First-principles data

With r2SCAN+rVV10, we obtain for the polar Pca2₁ phase of HfO₂ with 6.25 cat.% Sr and 12.5 cat.% Nb (σ = 0, Hf₂₆Nb₄Sr₂O₆₄ SQS (one configuration), homogeneous P reversal through Pbcm, O anions traversing the metal planes) a mean anion displacement relative to the cations of 0.750 angstrom and a path-averaged Z* per anion of -2.02 e. With DD-PBE0 on HSE06 geometries, we obtain for a pair made of gold on a lattice site and vanadium in an interstitial position in elemental silicon (charge 0, spin 1, about C3v symmetry, nucleus: Si with 3 Si at 2.32 to 2.33 Å and 1 Au at 2.34 Å, 4.92 Å from the atom with the most spin) (remark: the isotropic part lacks core polarization) a Fermi-contact hyperfine coupling a for silicon-29 of 9.86 MHz and an anisotropic part b of the silicon-29 hyperfine interaction (where A∥ = a + 2b) of 5.04 MHz. With RPBE ΔSCF on r2SCAN+rVV10 geometries, we obtain for a Si atom (in SiH2; bonded to 2 H, and to N of the surface) of the adsorbed product of the step SiH3* → SiH2* + H* (earlier: SiH3(NiPr2) dissociates at its bond to NiPr2) on bare TiN(100) (coverage 0.86 per nm²) (remark: not checked against measurements; the product may have lower forms) a vacuum-referenced Si 2p3/2 BE shift (adsorbate-free substrate's work function added) from the gas-phase SiH₃(NiPr₂) value for Si with bonds to 3 H and N of -3.27 eV. With HSE06 ΔSCF on r2SCAN+rVV10 geometries, we obtain for an O atom (in a molecule with no bond to the surface; bonded to S; one of 2 alike) of intact adsorbed MeSO3H on amorphous HfO₂ bearing 6.7 OH groups per square nanometer (coverage 0.84 × 10¹⁴ cm⁻²) (remark: its lab check passed, but had no case like this; one small patch, and a learned potential made the glass; at best metastable, as a reacted form is lower) an O 1s core ionization energy (relative to the vacuum level of the surface with no adsorbate, calibrated using one experimental peak) of 536.81 eV and a ΔE_B(O 1s) relative to the substrate line of 2.46 eV. With transition-state theory on PBEsol with r2SCAN+rVV10's prefactor, we obtain for an isolated Pd adatom at the A-type step (square microfacet) of Al(111) (remark: the same calculation in r2SCAN+rVV10 missed its lab check on barriers; the adatom is metastable, as it's lower once it enters or rearranges the surface; only a scale, as the barrier is under 3 kT) a terrace hopping rate per path at 25 °C of 2e+11 s⁻¹, a terrace hopping rate per path at 100 °C of 3.4e+11 s⁻¹, a terrace hopping rate per path at 250 °C of 6e+11 s⁻¹ and a terrace hopping rate per path at 400 °C of 8.3e+11 s⁻¹. Calculations on the reaction Br* + H* → HBr(g) (recombinative desorption) at the two atoms of one dimer (C-Br and C-H) on 2×1-reconstructed diamond(001) surface, otherwise fully H-terminated (in-plane supercell area 1.01 nm²) with RPBE//r2SCAN+rVV10 (remark: r2SCAN+rVV10 missed its lab check on barriers; a higher saddle may lie on the way; a lower path may exist; the products lie above the transition state; the saddle covers only part of the step; the saddle may be that of another motion; the surface rearranged as it relaxed) yield an activation energy barrier (E_a) of 2.29 eV and an energetic span δE, max(E_j − E_i) with state j after state i, desorption included of 2.41 eV. With RPBE ΔSCF on r2SCAN+rVV10 geometries, we obtain for a C atom (bonded to O and Ru, and to 3 W of the surface; one of 2 alike) of intact adsorbed tricarbonyl(1,3-cyclohexadiene)ruthenium on bare W(110) (coverage 0.88 per nm²) (remark: not checked against measurements; partly dissociated, with a bond stretched by over 18%) a core-level C 1s binding-energy shift (relative to C bonded to O and Ru in gaseous Ru(chd)(CO)3, after adding the adsorbate-free surface's work function) of -3.36 eV. With DFT (r2SCAN), we obtain for H_i near the a-Al₂O₃/bixbyite In₂O₃(001) interface (2.6 Å on the In₂O₃ (bixbyite) side of interface 2, bonded to 1 oxygen at charge +1 but to 1 indium at charge -1) (remark: one site in one model; the same calculation in HSE06 missed its lab check) an effective U for charge state 0 of -2.98 eV. Calculations on C on O's site next to Ge on Zr's site in monoclinic ZrO2 (space group P21/c) (charge -1, spin 1/2, on the O site with 4 Zr at a mean 2.21 Å, about C1 symmetry, nucleus: O with 3 Zr at 2.05 to 2.17 Å, 3.09 Å from the atom with the most spin) with DD-PBE0 on HSE06 geometries (remark: this charge is never the stable one) yield a Fermi contact hyperfine coupling a_iso of ¹⁷O of -6.34 MHz, a ¹⁷O dipolar hyperfine coupling T (A∥ = a_iso + 2T) of -3.34 MHz, a quadrupolar coupling constant χ of oxygen-17 of -0.71 MHz and a spin density integrated over the atom's Voronoi cell of 0.025 electrons. Calculations on tungsten diffusion via vacancies in cubic IrAl (space group Pm3̄m, no. 221) (substitutional on the Al site, paired with V_Al) with PBEsol on r2SCAN geometries (remark: not checked against measurements; activation energies built on it missed their lab check) yield a 3D migration barrier of 3.74 eV and a highest saddle-point energy for solute jumps, relative to the most stable solute–vacancy pair of 3.74 eV. With rev-vdW-DF2, we obtain for Al(CH₃)₂Cl on the Al/Ni-terminated NiAl(110) surface at an initial Ni adatom coverage of 22.4 nm⁻² (slab cell with a surface area of 0.94 nm²) (remark: this method missed its lab check on clean surfaces; the surface itself rearranges; the program warned about an electronic state; the layer rearranges into a higher form than its reference, and a lower one may exist) a binding energy to the surface (negative if bound) of -2.33 eV and an adsorption energy penalty vs. the clean surface (positive = weaker binding) of -1.17 eV. Calculations on the Y_Al–Oᵢ center in α-aluminium oxide (charge +1, C1 symmetry, local vibrational mode: the only one, mainly a stretch of O-O) with HSE06 at r2SCAN's lattice (remark: its lab check passed, but had no case like this) yield a harmonic frequency of 1274 cm^-1. Calculations on the point defect Zn_Si in β-trisilicon tetranitride (charge q = 0, 2S = 2, n_def = 1×10²⁰ cm⁻³, direction-averaged) with HSE06 (partly with r2SCAN force constants) + T-matrix and Boltzmann transport (remark: the same calculation in r2SCAN missed its lab check; leaves out scattering by the defect's spin or reorientation; may not be converged in the phonon mesh; this method makes the pure crystal's conductivity far too high; the force constants are rough) yield a k_L (T = 300 K, boundary scattering length 20 nm) of 15.7 W/m·K, a k_L (T = 300 K, boundary scattering length 100 nm) of 26.4 W/m·K and a k_L (T = 300 K, boundary scattering length 1000 nm) of 40.6 W/m·K. Calculations on one F atom on unsupported pristine monolayer WSe₂ in the 1H phase with r2SCAN+rVV10 (remark: barely checked against measurements) yield a BE at the most stable site (vs. gas-phase atom, positive if bound) of 1.52 eV and an energy relative to ½ F₂, at its deepest site of -0.68 eV. Calculations on the point defect Zn_N in hexagonal vanadium mononitride (space group P6̄m2, no. 187) (Δμ_i ≤ 0 and vacancy E_f ≥ 0 as the only bounds on the rich limits, no limits from other compounds) with DFT (r2SCAN) (remark: not checked against measurements; a structure wasn't relaxed in its final electronic state) yield a heat of solution of bulk zinc at the V-rich limit of 6.67 eV and a heat of solution of bulk zinc at the N-rich limit of 9.38 eV. With DD-r2SCAN, we obtain for the point defect Ag_In in bixbyite indium sesquioxide (6-fold O-coordinated In site, mean distance 2.18 Å, total magnetic moment 0 μB for q = +2 and 1 μB for q = +1) (remark: a lower electronic state was found; the host also self-traps holes; such values missed their lab check) a vertical photoionisation energy for hole release from charge state +2 of 1.84 eV.